Simulation summary

We ran r2SCAN ΔSCF on r2SCAN+rVV10 geometries on a surface Al atom (bonded to 3 O, and to S of the adsorbate; 0.3 Å above the adsorbate-free surface's top heavy atom) beside intact adsorbed EtSH on bare alpha-Al$_{2}$O$_{3}$ (0001) (coverage 0.73 per nm²) (remark: its lab check passed, but had no case like this) and found that its core-level Al 2p3/2 binding-energy shift (relative to the substrate's own line) is -0.28 eV, its initial-state part of the Al 2p3/2 shift (relative to the substrate's own line) is -0.49 eV and its final-state (screening) part of the Al 2p3/2 shift (relative to the substrate's own line) is 0.21 eV.